Computed values

Formula & Symmetry & Functional & Remark & net magnetization [μ_B/atom] \\
\hline
LiV$_4$N$_5$ & C2/m & DFT-PBEsol & - & 0.00 \\
NaLaGe$_2$O$_6$ & Pmn2$_1$ & DFT-r2SCAN & - & 0.00 \\
Li2AuAl & F-43m & DFT-r2SCAN & - & 0.00 \\
NeIn & P-3m1 & r2SCAN+rVV10 & - & 0.00 \\
KPb(CO$_3$)F & P$\bar{6}$m2 & DFT-r2SCAN & - & 0.00 \\
CaLa$_5$Sn$_2$ & I4/mmm & DFT-r2SCAN & - & 0.00 \\
La3InAl2H18 & P-3 & r2SCANh & - & 0.00 \\
Be$_9$N & R$\bar{3}$m & DFT-r2SCAN & - & 0.00 \\
Ti$_2$O$_3$ & Pbcn & DFT-r2SCAN & - & 0.39 \\
Cd(OH)F & Pmn2$_1$ & DFT-r2SCAN & - & 0.00 \\
YBiTe$_3$ & R3m & optB86b-vdW & - & 0.00 \\
ZrNiPt$_2$ & P4/mmm & DFT-r2SCAN & - & 0.00 \\
Sr$_2$AgAuGe$_2$ & P$\bar{6}$m2 & DFT-r2SCAN & - & 0.09 \\
K$_2$Zn$_6$O$_7$ & C2/m & DFT-r2SCAN & - & 0.00 \\
CuZn$_3$ & Pnma & DFT-r2SCAN & - & 0.00 \\
Li4Ca3Si4 & Immm & r2SCAN+rVV10 & - & 0.00 \\
Hf$_6$Al$_7$ & R$\bar{3}$m & DFT-r2SCAN & - & 0.00 \\
CdAtIO$_6$ & P2$_1$2$_1$2$_1$ & r2SCAN+D4 & - & 0.00 \\
HoMgAu & P-62m & DFT-r2SCAN & 4f moments left out & 0.00 \\
Sc$_3$As$_2$S & I4/mmm & DFT-r2SCAN & - & 0.00 \\
Cs$_3$InF$_6$ & Fm$\bar{3}$m & DFT-r2SCAN & - & 0.00 \\
La$_2$AcIn & P4/mmm & r2SCAN+rVV10 & - & 0.00 \\
Ag2Bi2SeS3 & Imm2 & DFT-HSE06 & - & 0.00 \\
Na3AsS4 & I-43m & DFT-r2SCAN & - & 0.00 \\